Calculated properties

1. MgZn7Se8 (F-43m), C on Mg's site, an ordered alloy: DD-RSH-CAM shortest C–Se separation, defect charge +2 2.03 Å, off-center displacement of C (charge state +2) 0.01 Å, shortest C–Se separation, defect charge +1 1.94 Å, off-center displacement of C (charge state +1) 0.52 Å, shortest C–Se separation, defect charge 0 2.20 Å, off-center displacement of C (charge state 0) 0.02 Å
2. monoclinic As2Se3 (P21/c), C on Se's site, on the 4e site with 2 As neighbours at a mean 2.41 Å: DD-RSH-CAM shortest C–Se separation, defect charge +2 1.95 Å, off-center displacement of C (charge state +2) 1.89 Å